Relaxed structures from a DFT study of these cases:
- C on Ga's site with added H near the interface of Al2O3 on cation-terminated In0.5Ga0.5As(001)
- C on Ga's site near the interface of Al2O3 on cation-terminated In0.5Ga0.5As(001)

They can include metastable forms and reference structures, such as a clean host or a free molecule. Learned potentials proposed many of the starting structures, and made any amorphous part.

A periodic cell (Al58As48CGa27H2In28O98, charge -1), relaxed in r2SCAN:
262
Lattice="11.849 0 0 0 11.7451 0 0.4268 0.5867 31.418" pbc="T T T"
In 6.524 5.63 0.024
In 0.476 0.113 0.074
Ga 9.095 3.129 0.098
O 7.872 10.581 0.138
Ga 2.672 3.306 0.257
In 11.423 6.595 0.274
In 6.129 0.049 0.468
Ga 2.913 9.158 0.861
Ga 8.968 9.261 0.862
As 4.391 4.728 1.528
As 7.654 1.796 1.66
As 10.261 4.695 1.667
As 1.688 1.659 1.841
As 1.549 7.452 1.827
As 7.533 7.453 1.764
As 10.552 10.759 1.891
As 4.427 10.608 2.021
In 0.045 3.198 3.146
In 5.927 3.243 3.092
Ga 9.017 0.335 3.239
Ga 3.099 6.061 3.204
Ga 8.885 6.049 3.259
In 5.999 8.941 3.312
In 0.079 9.088 3.33
Ga 3.005 0.322 3.413
As 4.467 1.766 4.732
As 10.306 1.804 4.727
As 1.691 4.611 4.654
As 7.526 4.596 4.706
As 10.301 7.536 4.69
As 4.334 7.559 4.748
As 7.637 10.508 4.655
As 1.684 10.516 4.805
In 6.022 0.201 6.171
In 11.878 0.269 6.187
Ga 3.041 3.179 6.181
Ga 8.919 3.185 6.209
In 0.089 6.089 6.154
In 5.973 6.092 6.192
Ga 8.954 9.019 6.166
Ga 3.019 9.043 6.25
As 1.664 1.715 7.639
As 10.323 4.633 7.645
As 10.31 10.487 7.631
As 7.587 1.684 7.665
As 4.387 4.629 7.667
As 1.651 7.559 7.672
As 7.586 7.553 7.651
As 4.396 10.51 7.671
Ga 2.983 0.221 9.129
Ga 8.95 0.195 9.116
In 5.989 3.158 9.146
In 11.921 3.169 9.137
Ga 3.024 6.088 9.129
Ga 8.953 6.064 9.138
In 5.968 9.002 9.126
In 11.885 9.023 9.141
As 10.347 1.648 10.57
As 4.348 1.702 10.572
As 7.619 4.572 10.644
As 1.653 4.661 10.605
As 4.396 7.512 10.61
As 10.32 7.517 10.609
As 1.593 10.519 10.621
As 7.576 10.468 10.555
Ga 3.013 3.182 12.05
Ga 2.963 8.986 12.004
Ga 8.912 8.983 12.03
In 5.975 11.958 11.988
Ga 9.01 3.047 12.117
In 6.027 6.063 12.115
In 11.911 6.078 12.145
In 11.848 11.969 12.194
As 4.377 10.436 13.376
As 1.625 1.8 13.546
As 7.694 1.404 13.559
As 4.455 4.545 13.554
As 10.368 4.534 13.601
As 7.625 7.538 13.581
As 1.601 7.644 13.591
As 10.002 10.571 13.573
C 8.347 11.39 14.205
Ga 3.043 11.95 14.747
Ga 3.059 6.094 14.934
In 6.048 9.167 14.937
In 6.112 3.054 15.048
Ga 9.022 6.028 15.044
In 11.721 9.093 15.088
In 11.875 3.112 15.263
As 7.703 10.923 16.009
As 4.497 1.424 16.337
As 1.579 10.723 16.256
As 4.508 7.561 16.353
As 10.287 1.407 16.485
As 1.786 4.687 16.49
As 7.71 4.522 16.551
As 10.389 7.418 16.664
Ga 2.913 9.056 17.375
Ga 8.825 9.2 17.376
Ga 3.11 2.916 17.634
In 6.469 6.481 17.735
In 0.368 0.616 18.022
Ga 9.04 2.789 18.019
O 1.558 8.006 18.151
O 7.374 8.285 18.238
In 6.119 0.511 18.285
In 0.517 6.195 18.282
O 1.698 2.139 18.631
O 7.892 1.524 18.947
O 4.393 3.362 18.936
O 8.794 10.216 19.043
H 9.629 3.754 19.087
O 2.873 10.029 19.069
O 3.407 6.048 19.507
O 4.353 0.756 19.617
Al 1.395 9.021 19.562
O 5.791 10.337 19.605
Al 7.271 9.349 19.666
O 0.78 4.653 19.776
Al 4.637 4.882 19.757
O 6.116 5.894 19.753
O 11.537 9.355 19.799
O 11.726 11.769 19.98
Al 1.207 2.99 20.084
Al 10.239 10.672 20.08
Al 4.082 10.832 20.109
O 11.83 6.989 20.472
Al 4.415 2.296 20.577
Al 8.062 1.512 20.75
O 11.52 2.526 20.828
O 6.319 2.239 20.906
O 2.302 8.355 20.938
Al 3.147 6.853 20.981
O 9.622 0.527 21.106
O 2.655 2.973 21.104
O 7.25 8.259 21.119
Al 0.514 5.552 21.247
Al 6.251 6.762 21.322
Al 11.052 8.378 21.308
O 4.815 4.08 21.358
O 9.632 9.58 21.368
O 8.614 3.131 21.516
Al 11.479 0.858 21.61
O 3.246 10.659 21.786
Al 10.348 3.315 21.94
Al 6.759 3.732 21.9
O 7.392 11.967 21.926
O 2.181 5.707 22
O 4.607 6.979 21.969
O 4.35 1.256 22.185
O 11.012 4.942 22.229
O 6.981 5.487 22.332
O 1.295 0.957 22.388
Al 3.125 4.123 22.43
Al 8.535 8.598 22.449
O 9.937 7.435 22.454
O 0.378 9.094 22.503
Al 2.2 9.289 22.451
Al 6.032 1.137 22.6
Al 9.028 11.534 22.791
Al 2.924 12.148 22.805
O 10.906 11.482 23.032
O 11.058 2.369 23.266
O 6.567 2.744 23.359
Al 10.322 6.067 23.468
O 1.658 3.779 23.606
O 2.925 8.134 23.621
O 8.598 9.997 23.641
O 4.213 4.788 23.689
Al 1.081 2.093 23.786
Al 3.855 6.596 23.78
O 7.638 7.729 23.791
Al 11.846 10.254 23.804
O 8.881 1.198 23.951
Al 7.318 6.027 24.021
O 1.828 10.359 24.062
O 8.995 5.213 24.229
O 6.21 0.5 24.374
O 2.839 1.308 24.36
O 11.793 6.394 24.43
Al 7.375 1.813 24.594
Al 1.225 5.138 24.718
O 5.321 6.848 24.724
Al 10.357 1.707 24.895
Al 2.438 9.007 25.085
Al 8.214 8.97 25.065
O 12.135 1.479 25.236
Al 5.083 4.68 25.235
O 6.842 4.827 25.235
O 2.672 5.969 25.245
O 11.057 9.579 25.226
O 6.391 9.574 25.379
O 9.501 7.59 25.538
Al 8.573 4.172 25.701
Al 11.439 7.793 25.692
O 10.271 3.383 25.787
Al 6.119 11.257 25.845
Al 3.735 1.484 25.878
Al 5.431 8.191 25.884
O 4.668 3.051 25.959
O 7.862 2.551 26.064
O 1.281 8.337 26.205
O 3.762 8.785 26.211
O 9.787 0.523 26.276
O 1.07 4.331 26.304
O 4.612 11.825 26.539
O 8.624 9.725 26.673
Al 10.319 10.527 26.686
Al 0.783 1.065 26.838
O 4.569 5.382 26.897
Al 2.657 5.129 27.01
O 11.169 6.591 27.042
Al 9.405 6.675 27.042
O 2.436 1.509 27.123
Al 11.458 3.681 27.087
O 6.599 7.499 27.076
O 12.134 11.192 27.057
O 8.751 5.068 27.249
O 6.985 12.072 27.206
Al 8.494 1.304 27.366
Al 2.633 8.116 27.587
Al 4.892 3.682 27.729
O 11.588 2.083 27.869
O 1.95 6.473 27.975
Al 7.656 8.865 28.014
Al 5.629 6.353 28.12
O 3.139 3.833 28.204
O 10.848 9.468 28.203
Al 12.138 6.224 28.439
O 4.195 7.578 28.401
O 6.076 9.729 28.433
Al 5.446 12.12 28.352
O 4.947 2.109 28.465
O 8.823 2.689 28.53
O 6.297 4.635 28.47
O 8.886 7.486 28.453
Al 0.394 10.425 28.611
Al 8.041 4.241 28.715
O 11.78 4.512 28.685
O 1.991 9.541 28.682
Al 3.114 1.974 28.76
O 9.262 12.075 28.83
O 3.741 11.917 29.149
Al 10.602 1.414 29.228
Al 5.219 8.581 29.428
Al 10.01 8.49 29.452
O 8.461 9.526 29.498
O 6.207 7.126 29.746
O 11.461 7.202 29.671
O 11.78 11.775 29.718
Al 3.05 10.488 29.765
Al 8.098 11.178 29.793
O 6.539 12.041 29.834
O 1.742 2.141 29.911
Al 0.658 3.545 30.021
O 8.341 4.757 30.435
O 10.911 2.682 30.565
O 4.2 9.389 30.585
H 4.128 3.233 30.699
O 1.505 4.654 31.076
O 10.444 8.797 31.183
O 2.151 10.778 31.247

A periodic cell (Al58As48CGa27H2In28O98, charge -1), relaxed in r2SCAN:
262
Lattice="11.849 0 0 0 11.7451 0 0.4268 0.5867 31.418" pbc="T T T"
In 6.528 5.647 0.03
In 0.476 0.122 0.08
Ga 9.097 3.146 0.1
O 7.886 10.607 0.136
Ga 2.675 3.321 0.257
In 11.426 6.622 0.28
In 6.14 0.073 0.466
Ga 2.92 9.181 0.868
Ga 8.98 9.288 0.865
As 4.394 4.751 1.531
As 7.657 1.825 1.665
As 10.265 4.719 1.668
As 1.693 1.68 1.842
As 1.555 7.48 1.834
As 7.542 7.481 1.764
As 10.56 10.786 1.9
As 4.436 10.638 2.021
In 0.059 3.231 3.145
In 5.937 3.281 3.104
Ga 9.031 0.379 3.241
Ga 3.112 6.094 3.207
Ga 8.897 6.084 3.263
In 6.013 8.976 3.314
In 0.096 9.121 3.343
Ga 3.019 0.356 3.417
As 7.651 10.557 4.645
As 4.476 1.804 4.74
As 10.32 1.848 4.731
As 1.703 4.647 4.653
As 7.535 4.642 4.716
As 10.313 7.575 4.697
As 4.346 7.598 4.751
As 1.701 10.556 4.816
In 6.046 0.251 6.174
In 11.899 0.318 6.195
Ga 3.049 3.224 6.185
Ga 8.937 3.237 6.217
In 0.105 6.126 6.157
In 5.992 6.15 6.206
Ga 8.971 9.082 6.158
Ga 3.043 9.087 6.261
As 7.6 7.644 7.645
As 10.325 10.542 7.641
As 7.61 1.732 7.675
As 1.677 1.765 7.653
As 4.4 4.673 7.666
As 10.335 4.691 7.657
As 1.664 7.605 7.674
As 4.431 10.557 7.675
Ga 3.032 0.281 9.128
Ga 8.977 0.253 9.139
In 6.009 3.213 9.147
In 11.91 3.202 9.148
Ga 3.041 6.137 9.124
Ga 8.975 6.176 9.128
In 11.905 9.075 9.146
In 6.016 9.091 9.164
As 4.407 1.737 10.591
As 10.335 1.705 10.62
As 1.652 4.708 10.587
As 7.63 4.686 10.595
As 4.425 7.571 10.593
As 10.323 7.625 10.647
As 1.64 10.564 10.6
As 7.612 10.559 10.627
Ga 3.038 3.236 12.006
Ga 3.004 9.036 11.989
In 6.084 0.37 12.102
Ga 8.93 3.151 12.094
In 6.048 6.137 12.102
In 11.925 6.144 12.122
Ga 8.973 9.118 12.142
In 11.875 11.969 12.165
As 4.424 10.5 13.356
As 1.672 1.802 13.483
As 4.431 4.632 13.505
As 10.351 4.606 13.562
As 1.663 7.649 13.564
As 7.666 7.575 13.606
As 7.768 1.637 13.677
As 10.191 10.626 13.733
Ga 3.078 11.982 14.742
Ga 3.06 6.116 14.914
In 6.088 9.224 14.911
C 9.046 11.961 14.932
In 6.023 3.126 14.955
In 11.868 3.097 15.101
Ga 9.031 6.037 15.086
In 11.775 9.001 15.06
As 1.603 10.688 16.201
As 7.714 10.929 16.173
As 10.231 1.301 16.331
As 4.503 1.456 16.319
As 4.533 7.601 16.347
As 1.746 4.662 16.45
As 7.641 4.512 16.531
As 10.39 7.426 16.696
Ga 2.914 9.056 17.394
Ga 8.803 9.163 17.453
Ga 3.072 2.901 17.61
In 6.44 6.467 17.757
Ga 8.897 2.699 17.879
In 0.41 0.486 17.999
O 1.554 7.987 18.147
In 6.092 0.41 18.244
In 0.514 6.17 18.259
O 7.368 8.237 18.305
O 1.618 2.129 18.579
H 9.847 3.491 18.828
O 7.853 1.486 18.919
O 4.343 3.346 18.928
O 2.819 10.031 19.079
O 8.765 10.187 19.107
O 3.391 6.04 19.501
O 4.335 0.725 19.6
Al 1.368 8.978 19.573
O 5.74 10.276 19.642
Al 7.235 9.323 19.711
O 0.754 4.642 19.763
Al 4.606 4.86 19.755
O 6.094 5.861 19.767
O 11.519 9.351 19.814
O 11.686 11.774 19.957
Al 1.175 2.971 20.059
Al 10.215 10.66 20.108
Al 4.048 10.81 20.12
O 11.837 6.992 20.48
Al 4.396 2.27 20.557
Al 8.042 1.496 20.728
O 11.5 2.518 20.826
O 6.302 2.226 20.888
O 2.299 8.343 20.945
Al 3.133 6.836 20.982
O 9.604 0.516 21.108
O 2.626 2.951 21.08
Al 0.5 5.539 21.239
O 7.234 8.234 21.156
Al 6.232 6.739 21.332
Al 11.04 8.365 21.326
O 4.787 4.054 21.353
O 9.628 9.572 21.407
O 8.602 3.126 21.472
Al 11.458 0.855 21.613
O 3.224 10.647 21.794
Al 10.329 3.305 21.934
Al 6.739 3.715 21.885
O 7.375 11.951 21.912
O 2.166 5.685 21.99
O 4.589 6.958 21.974
O 4.334 1.241 22.172
O 10.996 4.931 22.221
O 6.965 5.465 22.337
O 1.276 0.943 22.385
Al 3.107 4.099 22.42
O 9.923 7.416 22.461
Al 8.523 8.58 22.472
O 0.368 9.08 22.514
Al 2.188 9.275 22.459
Al 6.017 1.121 22.59
Al 9.01 11.516 22.792
Al 2.907 12.139 22.805
O 10.892 11.47 23.03
O 11.037 2.357 23.261
O 6.56 2.727 23.343
Al 10.314 6.048 23.471
O 1.639 3.765 23.6
O 2.91 8.121 23.628
O 4.194 4.771 23.684
O 8.574 9.986 23.656
Al 1.064 2.081 23.784
Al 3.835 6.579 23.781
O 7.626 7.709 23.811
Al 11.834 10.246 23.81
O 8.865 1.186 23.944
Al 7.312 6.005 24.023
O 1.815 10.349 24.07
O 8.985 5.193 24.228
O 6.195 0.488 24.367
O 2.825 1.304 24.354
O 11.781 6.377 24.434
Al 7.359 1.802 24.588
Al 1.212 5.121 24.72
O 5.299 6.827 24.73
Al 10.339 1.697 24.895
Al 2.424 8.995 25.092
Al 8.196 8.958 25.08
O 12.118 1.466 25.231
Al 5.065 4.684 25.235
O 6.828 4.813 25.237
O 2.659 5.953 25.245
O 11.043 9.571 25.23
O 6.373 9.563 25.382
O 9.49 7.581 25.547
Al 8.56 4.16 25.706
Al 11.425 7.783 25.698
O 10.259 3.373 25.789
Al 6.104 11.248 25.842
Al 3.722 1.482 25.875
Al 5.415 8.177 25.886
O 4.652 3.051 25.958
O 7.85 2.539 26.057
O 1.266 8.327 26.21
O 3.748 8.772 26.217
O 9.772 0.515 26.273
O 1.058 4.318 26.305
O 4.599 11.821 26.533
O 8.609 9.717 26.682
Al 10.305 10.521 26.69
Al 0.768 1.059 26.836
O 4.554 5.379 26.903
Al 2.642 5.12 27.014
O 11.157 6.582 27.049
O 2.422 1.504 27.119
Al 11.445 3.675 27.091
Al 9.392 6.669 27.051
O 6.584 7.492 27.08
O 12.121 11.186 27.06
O 6.972 12.064 27.203
O 8.736 5.062 27.251
Al 8.481 1.298 27.366
Al 2.62 8.109 27.596
Al 4.88 3.678 27.73
O 11.575 2.076 27.869
O 1.936 6.465 27.979
Al 7.641 8.86 28.024
Al 5.614 6.35 28.129
O 3.127 3.824 28.205
O 10.834 9.466 28.207
Al 12.125 6.219 28.448
O 4.18 7.574 28.414
O 6.061 9.729 28.434
Al 5.438 12.112 28.352
O 4.937 2.103 28.461
O 8.798 2.686 28.529
O 6.282 4.632 28.476
O 8.874 7.483 28.461
Al 12.23 10.422 28.616
Al 8.026 4.239 28.721
O 11.771 4.506 28.687
O 1.978 9.535 28.69
Al 3.104 1.966 28.756
O 9.258 12.072 28.826
O 3.731 11.912 29.143
Al 10.599 1.407 29.234
Al 5.207 8.581 29.433
Al 9.998 8.492 29.458
O 8.446 9.525 29.507
O 6.201 7.132 29.748
O 11.446 7.2 29.678
O 11.775 11.773 29.724
Al 3.039 10.487 29.768
Al 8.094 11.181 29.795
O 6.534 12.04 29.834
O 1.736 2.138 29.912
Al 0.655 3.545 30.024
O 8.338 4.767 30.435
O 10.906 2.684 30.566
O 4.194 9.394 30.59
H 4.133 3.256 30.697
O 1.505 4.659 31.071
O 10.453 8.824 31.18
O 2.15 10.79 31.252

A periodic cell (Al58As48CGa27H2In28O98, charge -1), relaxed in r2SCAN:
262
Lattice="11.849 0 0 0 11.7451 0 0.4268 0.5867 31.418" pbc="T T T"
In 6.542 5.651 0.026
In 0.499 0.117 0.083
Ga 9.107 3.138 0.084
O 7.906 10.615 0.131
Ga 2.69 3.323 0.249
In 11.442 6.631 0.277
In 6.161 0.082 0.459
Ga 2.944 9.182 0.874
Ga 9.001 9.297 0.86
As 4.413 4.76 1.528
As 7.683 1.829 1.667
As 10.284 4.72 1.654
As 1.719 1.686 1.839
As 1.575 7.483 1.839
As 7.564 7.489 1.756
As 10.582 10.796 1.897
As 4.462 10.646 2.017
In 0.089 3.247 3.135
In 5.969 3.298 3.095
Ga 9.069 0.395 3.247
Ga 3.143 6.106 3.209
Ga 8.926 6.096 3.25
In 6.045 8.99 3.309
In 0.126 9.14 3.338
Ga 3.054 0.372 3.411
As 7.688 10.568 4.643
As 4.514 1.821 4.73
As 10.364 1.87 4.74
As 1.735 4.658 4.652
As 7.571 4.659 4.708
As 10.341 7.594 4.686
As 4.382 7.612 4.753
As 1.734 10.575 4.809
In 0.146 6.159 6.14
In 0.107 0.348 6.202
In 6.096 0.279 6.159
Ga 3.099 3.244 6.179
Ga 8.981 3.271 6.216
In 6.035 6.166 6.204
Ga 9.012 9.101 6.158
Ga 3.079 9.112 6.254
As 10.364 10.576 7.627
As 1.756 1.785 7.663
As 7.646 1.771 7.661
As 4.442 4.696 7.667
As 10.378 4.741 7.654
As 1.702 7.629 7.666
As 7.641 7.659 7.65
As 4.485 10.583 7.654
Ga 3.14 0.313 9.138
Ga 9.023 0.303 9.114
In 0.141 3.262 9.115
Ga 3.085 6.168 9.12
Ga 9.03 6.223 9.146
In 11.946 9.114 9.128
In 6.055 3.245 9.15
In 6.042 9.106 9.154
As 1.729 10.583 10.549
As 4.516 1.754 10.647
As 10.405 1.768 10.553
As 1.719 4.744 10.596
As 7.666 4.733 10.599
As 4.457 7.595 10.601
As 7.65 10.588 10.578
As 10.364 7.694 10.661
In 12 0.32 12.047
Ga 9.069 3.246 12.037
Ga 3.11 3.267 12.023
Ga 3.045 9.072 11.998
In 6.094 6.19 12.128
In 11.985 6.208 12.108
Ga 8.972 9.189 12.144
In 6.182 0.322 12.166
As 4.452 10.51 13.388
As 1.694 1.874 13.466
As 4.516 4.634 13.535
As 10.402 4.701 13.541
As 7.993 1.684 13.623
As 1.669 7.719 13.591
As 7.654 7.672 13.638
As 10.28 10.829 13.586
C 9.701 0.879 14.241
Ga 3.11 0.316 14.703
Ga 3.073 6.122 14.932
In 6.097 3.091 15.044
In 11.898 3.198 15.092
Ga 9.047 6.113 15.057
In 11.733 9.113 15.082
In 6.011 9.217 15.051
As 10.205 1.391 16.109
As 1.664 10.715 16.172
As 7.528 10.936 16.243
As 4.489 1.472 16.329
As 4.493 7.544 16.398
As 7.704 4.547 16.538
As 1.744 4.718 16.458
As 10.341 7.509 16.689
Ga 2.897 9.049 17.413
Ga 8.646 9.192 17.449
Ga 3.041 2.919 17.582
Ga 8.857 2.62 17.813
In 6.424 6.423 17.789
In 0.369 0.481 17.894
O 1.506 8.008 18.144
In 6.08 11.997 18.224
In 0.449 6.201 18.252
O 7.367 8.141 18.399
O 1.559 2.127 18.518
H 10.006 3.241 18.671
O 7.828 1.467 18.894
O 4.304 3.322 18.921
O 2.791 10.023 19.09
O 8.703 10.162 19.138
O 3.376 6.026 19.497
O 4.357 0.666 19.584
Al 1.348 8.98 19.586
O 0.713 4.631 19.73
O 5.682 10.158 19.742
Al 4.571 4.827 19.761
O 6.074 5.803 19.789
Al 7.202 9.265 19.767
O 11.604 11.798 19.839
O 11.512 9.363 19.863
Al 1.144 2.959 20.022
Al 10.168 10.637 20.092
Al 4.033 10.763 20.148
Al 4.386 2.229 20.528
O 11.793 6.976 20.465
Al 8.023 1.474 20.701
O 11.486 2.502 20.827
O 6.286 2.205 20.875
O 2.273 8.318 20.95
O 2.594 2.921 21.048
Al 3.109 6.812 20.98
O 9.588 0.492 21.098
Al 0.47 5.519 21.216
O 7.218 8.179 21.205
Al 6.206 6.697 21.347
Al 11.015 8.351 21.34
O 4.753 4.016 21.353
O 9.596 9.55 21.415
O 8.588 3.104 21.452
Al 11.44 0.822 21.557
O 3.189 10.62 21.805
Al 10.31 3.283 21.934
Al 6.722 3.688 21.876
O 7.363 11.93 21.898
O 2.134 5.654 21.971
O 4.56 6.924 21.979
O 4.316 1.209 22.149
O 10.974 4.912 22.21
O 1.25 0.917 22.359
Al 3.083 4.066 22.403
O 6.943 5.43 22.352
O 9.909 7.394 22.476
Al 8.504 8.549 22.494
O 0.348 9.04 22.534
Al 2.163 9.245 22.471
Al 6.001 1.095 22.575
Al 8.999 11.483 22.777
Al 2.884 12.122 22.793
O 10.887 11.442 22.993
O 11.014 2.357 23.274
O 6.547 2.698 23.332
Al 10.303 6.019 23.473
O 1.62 3.737 23.59
O 2.892 8.094 23.635
O 4.166 4.744 23.678
O 8.562 9.963 23.666
Al 1.025 2.058 23.761
Al 3.815 6.551 23.779
O 7.617 7.68 23.841
Al 11.817 10.229 23.811
O 8.859 1.15 23.937
Al 7.303 5.975 24.031
O 1.795 10.323 24.079
O 8.975 5.167 24.235
O 2.806 1.282 24.339
O 6.182 0.462 24.356
O 11.767 6.348 24.439
Al 7.352 1.772 24.57
Al 1.198 5.09 24.715
O 5.278 6.797 24.731
Al 10.32 1.68 24.898
Al 8.187 8.938 25.093
Al 2.408 8.972 25.098
O 12.101 1.432 25.219
Al 5.046 4.667 25.229
O 6.811 4.787 25.243
O 2.641 5.927 25.245
O 11.029 9.556 25.233
O 6.361 9.543 25.386
O 9.486 7.566 25.56
Al 8.545 4.136 25.713
Al 11.411 7.761 25.7
O 10.245 3.352 25.804
Al 6.094 11.23 25.837
Al 3.708 1.462 25.859
Al 5.405 8.152 25.879
O 7.842 2.51 26.04
O 4.633 3.033 25.954
O 1.251 8.305 26.219
O 3.736 8.744 26.22
O 9.761 0.497 26.276
O 1.047 4.289 26.302
O 4.59 11.808 26.525
O 8.598 9.701 26.691
Al 10.295 10.504 26.691
Al 0.76 1.037 26.822
O 4.538 5.361 26.904
Al 2.629 5.096 27.009
O 2.412 1.482 27.108
Al 11.437 3.654 27.096
Al 9.382 6.65 27.059
O 11.147 6.556 27.055
O 6.569 7.475 27.083
O 12.114 11.166 27.062
O 6.966 12.043 27.202
O 8.714 5.048 27.254
Al 8.47 1.287 27.367
Al 2.613 8.084 27.6
Al 4.865 3.661 27.727
O 11.573 2.052 27.869
O 1.929 6.441 27.98
Al 7.63 8.844 28.03
Al 5.598 6.335 28.131
O 3.111 3.8 28.202
O 10.828 9.448 28.206
Al 5.436 12.095 28.348
O 4.169 7.556 28.426
O 6.053 9.717 28.437
O 4.929 2.086 28.458
O 8.742 2.673 28.526
O 6.258 4.622 28.486
Al 12.118 6.2 28.451
O 8.866 7.468 28.468
Al 12.23 10.395 28.612
Al 3.098 1.942 28.743
Al 8 4.23 28.723
O 11.767 4.486 28.69
O 1.975 9.511 28.698
O 9.267 12.063 28.828
O 3.726 11.891 29.135
Al 10.63 1.362 29.242
Al 5.203 8.567 29.434
Al 9.994 8.479 29.459
O 8.441 9.512 29.514
O 6.201 7.123 29.747
O 11.441 7.184 29.681
O 11.793 11.743 29.732
Al 3.038 10.469 29.77
Al 8.098 11.173 29.791
O 6.535 12.028 29.833
O 1.74 2.119 29.913
Al 0.664 3.53 30.021
O 8.337 4.762 30.434
O 10.912 2.663 30.559
O 4.197 9.382 30.595
H 4.152 3.269 30.688
O 1.514 4.646 31.066
O 10.471 8.831 31.174
O 2.166 10.784 31.262
